Calculated properties

SrCaZn4Al4N8 (P1) was studied in HSE06, where its calculated bandgap energy equals 3.1 eV.

MAX-phase CGaTi$_{2}$ (+1.2% axial strain in the [0001] direction) was studied in MS-PBEl, where its cell volume per atom equals 14 Å³ per atom.

Ba$_{2}$NbO$_{6}$Tl (C2/m, no. 12) was studied in MACE-MPA-0 (machine-learned potential), where its cell volume per atom equals 16 Å³ per atom.

Within r2SCAN, IrNi$_{5}$TaTi (Pmm2, no. 25) (-1% equibiaxial strain in (010)) (remark: doubtful: the average over energy may be far from the value at the Fermi level itself, and can even change the other way) is found to have a density of states N(E) averaged over approximately E$_{F}$ ± 0.2 eV of 0.300 states/eV per atom.